First-principles data

r²SCAN predicts that a (110) film of BaGa2Al4 (about 9 Å thick (on the ordered crystal's own axes), with In for the outermost Ga) has a work function of 3.90 eV. r²SCAN predicts that the (010) surface of Ag2SiTe3 [Imm2] (6.5 Å film) has a work function of 4.77 eV. PBEsol gives the (110) surface of FePd2Cu [P4/mmm] (5.8 Å film) a work function of 4.85 eV. HSE06 predicts that orthorhombic Zr2AlSi2 (100) [#71] (5.8 Å thick layer) has a work function of 4.28 eV. HISS gives the (100) surface of TaMoO4 [Cmmm] (3.5 Å film) (remark: doubtful) a work function of 6.01 eV. HSE06 gives a (010) surface slab of Ti4Fe2As3 (~11 Å thick ({10-10} of the parent hexagonal lattice), outermost Ti replaced by Nb) a work function of 4.00 eV. PBEsol predicts that monoclinic Hf2CuGe2 (100) [#12] (8.9 Å thick layer) has a work function of 4.13 eV. PBEsol gives tetragonal Zr4GaSi (101) [#124] (8.3 Å thick layer) a work function of 3.56 eV. SG4 predicts that trigonal Y3C2 (11-20) [#164] (5.4 Å thick layer) has a work function of 2.54 eV. PBEsol gives a (10-10) surface slab of La2PdAl6 (with a thickness of about 10 Å, orientation given in the ordered crystal's own axes) a work function of 3.15 eV. HSE06 gives a (100) surface slab of WCo2Ni (~9 Å thick ({110} of the parent tetragonal lattice)) a work function of 4.67 eV. PBEsol predicts that monoclinic Ta5Ru (110) [#12] (9.2 Å thick layer) has a work function of 3.87 eV.